First-principles data

Be3CdS3Se (Pmm2, No. 25) (uniaxial strain ∥ [100]: -3%) was studied in HSE06+BSE, where its refractive index at λ = 589 nm from the Bethe–Salpeter equation equals 2.528.
AlNiPdTi (F-43m, No. 216) was studied in OFR2, where its ΔEf equals -0.7 eV atom⁻¹.
Within BEEF-vdW, RuRhAl2 (P4/mmm) is found to have a ΔEf of -0.9 eV atom⁻¹.
Within DFT (PBEsol), Ru2CuPtO8 (Immm) (-1.5% biaxial strain in the (100) plane, other dimensions held) (remark: without LO-TO splitting) is found to have an ω_max(Γ) of 775 cm-1.
Within DFT (r2SCAN), Au2AgTeSe3I (Cm, No. 8) (uniaxial strain ∥ [001]: +3%) is found to have a frequency of the lowest Γ-point optical mode (negative values denote imaginary frequencies) of 19.90 cm-1.
Within HSE03, 2H-VTe2 (P63/mmc) (on the lattice of MoTe2) is found to have a total magnetic moment per atom of 0.3 μ_B/atom.
Within RPA@r2SCAN, PdO2 (P-3m1, No. 164) is found to have a ΔEf of -0.4 eV atom⁻¹.
CdPb3Te4 (Pmmm, No. 47) (-2% (001) biaxial strain) was studied in hybrid DFT (HSE06), where its cell volume per atom equals 32 Å³ per atom.
Within DFT (r2SCAN), Sn2Pd (Fm-3m, No. 225) (remark: doubtful) is found to have an average DOS within approximately ±0.4 eV of the Fermi level of 0.343 states/eV per atom.
InB4P4Sb (Imm2, No. 44) was studied in SCAN, where its average DOS within approximately ±0.2 eV of the Fermi level equals 0.058 states/eV per atom.
Within rev-vdW-DF2, Sn5Se4Te (Immm, No. 71) is found to have a ΔEf of -0.4 eV atom⁻¹.
SbAsP2 (Cm, No. 8) was studied in r2SCAN+D4, where its average DOS within approximately ±0.4 eV of the Fermi level equals 0.126 states/eV per atom and its mixing enthalpy with respect to P-3m1 AsP and P-3m1 SbP equals 9.624 meV/atom.
Within DFT (r2SCAN), ZrNbC (P-62m) (on the lattice of ZrWC) is found to have an average DOS within approximately ±0.2 eV of the Fermi level of 0.755 states/eV per atom.
V3HfS3Se5 (P3m1, No. 156) (at the lattice parameters of HfSn3S3Se5) was studied in PBEsol+DMFT, where its largest lasting magnetic moment of any d shell in the paramagnetic regime equals 1.371 Bohr magnetons, its largest instantaneous d-shell moment m_inst equals 2.107 Bohr magnetons and its mass enhancement factor equals 2.428.
MoTa2CO2 (Pm, No. 6) (at the lattice parameters of Ta2MoCN2) was studied in vdW-DF3-opt1, where its average DOS within approximately ±0.2 eV of the Fermi level equals 0.609 states/eV per atom.
Within PET-OMat-S (machine-learned potential), Pt5IrNb2 (I4/mmm, No. 139) (uniaxial strain ∥ [100]: -1%) is found to have a strain-induced change in total energy of 1.328 meV/atom and a σ (uniaxial, tension positive) of -2.769 GPa.
GaAlIn3Sc3N8 (P2/m, No. 10) was studied in r2SCAN+D3(BJ), where its ΔEf equals -1.0 eV atom⁻¹.
Within WC, WMnBaO6 (P312, No. 149) (remark: doubtful: it includes the strain energy of another functional's geometry) is found to have a ΔEf of -2.4 eV atom⁻¹.
Zr2O (P-31m, No. 162) was studied in r2SCAN-L, where its average DOS within approximately ±0.2 eV of the Fermi level equals 0.422 states/eV per atom.
Within rVV10, In2Sb2SeSTe4 (P2/m) is found to have a cell volume per atom of 31 Å³ per atom.
Within DFT (PBEsol), Pd4V3 (P6/mmm, No. 191) is found to have a cell volume per atom of 14 Å³ per atom.
Al2SnFe3 (P4/mmm, No. 123) was studied in DFT (PBEsol), where its total magnetic moment per atom equals 0.2 μ_B/atom.
Within DFT (PBEsol), Y4AsBiSb2 (Cmmm, No. 65) is found to have an average DOS within approximately ±0.2 eV of the Fermi level of 0.160 states/eV per atom.
Within PBEsol+DMFT, ZnTiN2 (I-42d) (+4.5% biaxial strain in the (001) plane, other dimensions held) is found to have a largest lasting magnetic moment of any d shell in the paramagnetic regime of 0.000 Bohr magnetons and a largest instantaneous d-shell moment m_inst of 1.353 Bohr magnetons.